a shorted capacitor of polar (Pca21) Hf0.5Zr0.5O2 (001) between N-ended TiN(111) electrodes, 8 cation planes thick, ordered alloy, rock-salt TiN strained to fit the film, abrupt single-domain model, polarization counted from cubic fluorite, with 1/2 O added and 1/2 H added for each outermost cation at its top interface, at the top electrode by RPBE on r²SCAN+rVV10 geometries (remark: the same calculation in r2SCAN+rVV10 missed its lab check; an electrode reconstructed; includes any change in the interface's bonding) => switching-induced shift of the electron injection barrier (P away from minus toward the electrode) 0.81 eV
wurtzite Al0.67Sc0.33N(0001) capacitor with short-circuited Mo(110) electrodes, 8 cation planes thick, ordered alloy with zigzag chains of the rarer cation, bcc Mo strained to fit the film, abrupt single-domain model, with Pt in place of the metal of the electrode's first plane at its top interface, at the bottom electrode by PBEsol with a finer k-mesh on r²SCAN+rVV10 geometries (remark: the same calculation in r2SCAN+rVV10 missed its lab check; an electrode reconstructed; includes any change in the interface's bonding) => switching-induced shift of the electron injection barrier (P away from minus toward the electrode) -0.24 eV
wurtzite Al0.67Sc0.33N(0001) capacitor with short-circuited Ni(111) electrodes, 8-cation-layer monodomain film, zigzag-chain ordering of the minority cation, abrupt interfaces, face-centered cubic nickel strained to match by LDA on r²SCAN+rVV10 geometries (remark: the same calculation in r2SCAN+rVV10 missed its lab check; includes any change in the interface's bonding) => switching-induced shift of the electron injection barrier (P away from minus toward the electrode) -0.09 eV
a shorted capacitor of tetragonal (P4mm) PbZr0.5Ti0.5O3 (001) between TiN(001) electrodes, 16 cation planes thick, ending in (Zr,Ti)O2 below and PbO above, ordered alloy, rock-salt TiN strained to fit the film, abrupt single-domain model, at the top electrode by r²SCAN+rVV10 (remark: this method missed its lab check; the electrode is strained by up to 5.5%; sensitive to spin; carriers spilled into the film in r2SCAN+rVV10, so barriers and fields reflect a pinned band edge, not the interface; electrons in the film probably pin an interface's barrier; includes any change in the interface's bonding) => switching-induced shift of the electron injection barrier (P away from minus toward the electrode) -0.37 eV
shorted ferroelectric capacitor whose IrO2(110) electrodes meet the P4mm PbTiO3(001) film with their O planes, 11 cation planes thick, ending in TiO2, rutile IrO2 strained to fit the film, abrupt single-domain model by r²SCAN+rVV10 (remark: this method missed its lab check; an electrode reconstructed; a band edge is near the Fermi level in r2SCAN+rVV10, so carriers may spill into the film; includes any change in the interface's bonding) => switching-induced shift of the electron injection barrier (P away from minus toward the electrode) 0.46 eV, λ_eff 0.026 angstrom
a shorted capacitor of wurtzite Zn0.67Mg0.33O (0001) between N-ended HfN(111) electrodes, 8 cation planes thick, ordered alloy with zigzag chains of the rarer cation, rock-salt HfN strained to fit the film, abrupt single-domain model by r²SCAN+rVV10 (remark: this method missed its lab check; an electrode reconstructed; a band edge is near the Fermi level in r2SCAN+rVV10, so carriers may spill into the film; includes any change in the interface's bonding) => switching-induced shift of the electron injection barrier (P away from minus toward the electrode) 0.68 eV, λ_eff 0.038 angstrom
a shorted capacitor of polar (Pca21) Hf0.5Zr0.5O2 (001) between RuAl(110) electrodes, 8 cation planes thick, ordered alloy, CsCl-type RuAl strained to fit the film, abrupt single-domain model, polarization counted from cubic fluorite, with 1/2 F added for each outermost cation at its top interface, at the bottom electrode by RPBE on r²SCAN+rVV10 geometries (remark: the same calculation in r2SCAN+rVV10 missed its lab check; includes any change in the interface's bonding) => switching-induced shift of the electron injection barrier (P away from minus toward the electrode) -0.06 eV
shorted ZrO2-based FeCAP (Pca21 phase, (111) orientation) with Au(111) electrodes, 6 cation layers thick, fcc Au strained to match the film, abrupt interfaces, single domain, polarization referenced to cubic fluorite by LDA on r²SCAN+rVV10 geometries (remark: the same calculation in r2SCAN+rVV10 missed its lab check; the electrode is strained by up to 6.8%; an electrode reconstructed; includes any change in the interface's bonding) => switching-induced shift of the electron injection barrier (P away from minus toward the electrode) 0.28 eV
tetragonal (P4mm) PbZr0.5Ti0.5O3(001) sandwiched between LaO-terminated LaNiO3(001) electrodes under short-circuit conditions, t = 17 cation planes, (Zr,Ti)O2 at both ends, ordered alloy, cubic perovskite LaNiO3 electrode adopting the film lattice, abrupt interfaces, monodomain by LDA on r²SCAN+rVV10 geometries (remark: the same calculation in r2SCAN+rVV10 missed its lab check; the electrode is strained by up to 5.1%; sensitive to spin; carriers spilled into the film in r2SCAN+rVV10, so barriers and fields reflect a pinned band edge, not the interface; includes any change in the interface's bonding) => switching-induced shift of the electron injection barrier (P away from minus toward the electrode) 1.68 eV
TiC/ZnO/TiC stack in short circuit ((0001)-oriented wurtzite film, Ti-terminated (111) electrodes), 8 cation planes across the film, misfit taken up by straining the rock-salt TiC, single-domain configuration by PBEsol on r²SCAN+rVV10 geometries (remark: the same calculation in r2SCAN+rVV10 missed its lab check; the electrode is strained by up to 5.7%; an interface reacted; sensitive to the k-mesh; a band edge is near the Fermi level in r2SCAN+rVV10, so carriers may spill into the film; includes any change in the interface's bonding) => switching-induced shift of the electron injection barrier (P away from minus toward the electrode) -1.37 eV
wurtzite Al0.67Sc0.33N(0001) capacitor with short-circuited Pt(111) electrodes, 8 cation planes thick, ordered alloy with zigzag chains of the rarer cation, fcc Pt strained to fit the film, abrupt single-domain model, with W in place of the metal of the electrode's first plane at its top interface, at the top electrode by spin-polarized r²SCAN+rVV10 on geometries relaxed without spin (remark: the same calculation in r2SCAN+rVV10 missed its lab check; an electrode reconstructed; includes any change in the interface's bonding) => switching-induced shift of the electron injection barrier (P away from minus toward the electrode) -0.86 eV
zero-bias (short-circuit) wurtzite GaN(0001) capacitor with two NiO2-terminated LaNiO3(001) contacts, thickness 8 cation planes, cubic perovskite LaNiO3 lattice-matched to the film, single-domain by PBEsol on r²SCAN+rVV10 geometries (remark: the same calculation in r2SCAN+rVV10 missed its lab check; an electrode reconstructed; an interface reacted; sensitive to spin; includes any change in the interface's bonding) => switching-induced shift of the electron injection barrier (P away from minus toward the electrode) 0.05 eV
shorted FeCAP made of (001)-oriented Pca21 Hf0.5Zr0.5O2 and Ir(111) electrodes, t_FE = 8 cation layers, ordered alloy, Ir (FCC) strained to match the FE, single domain, abrupt metal/FE interfaces, P = 0 for cubic fluorite by RPBE on r²SCAN+rVV10 geometries (remark: the same calculation in r2SCAN+rVV10 missed its lab check; the electrode is strained by up to 6.7%; includes any change in the interface's bonding) => switching-induced shift of the electron injection barrier (P away from minus toward the electrode) -0.45 eV
short-circuited CoSi2(001)/Hf0.5Zr0.5O2(001)/CoSi2(001) capacitor with a ferroelectric Pca2_1 film and Si-terminated electrodes, 8 cation planes thick, ordered alloy, fluorite-type CoSi2 strained to fit the film, abrupt single-domain model, polarization counted from cubic fluorite, with 1/2 H added for each outermost cation at its top interface, at the bottom electrode by TASK on r²SCAN+rVV10 geometries (remark: the same calculation in r2SCAN+rVV10 missed its lab check; the electrode is strained by up to 5.1%; includes any change in the interface's bonding) => switching-induced shift of the electron injection barrier (P away from minus toward the electrode) -0.10 eV
a shorted capacitor of polar (Pca21) Hf0.5Zr0.5O2 (001) between Mo(110) electrodes, 8 cation planes thick, ordered alloy, bcc Mo strained to fit the film, single domain, polarization counted from cubic fluorite, with Ge in place of all the outermost cations at its top interface, at the top electrode by PBEsol on r²SCAN+rVV10 geometries (remark: the same calculation in r2SCAN+rVV10 missed its lab check; an interface reacted; includes any change in the interface's bonding) => switching-induced shift of the electron injection barrier (P away from minus toward the electrode) 1.49 eV
a shorted capacitor of polar (Pca21) HfO2 (001) between Ti-ended TiN(111) electrodes, 8 cation planes thick, rock-salt TiN strained to fit the film, abrupt single-domain model, polarization counted from cubic fluorite, with 1/2 O removed and 1/2 F added for each outermost cation at its top interface, at the bottom electrode by RPBE on r²SCAN+rVV10 geometries (remark: the same calculation in r2SCAN+rVV10 missed its lab check; includes any change in the interface's bonding) => switching-induced shift of the electron injection barrier (P away from minus toward the electrode) -0.20 eV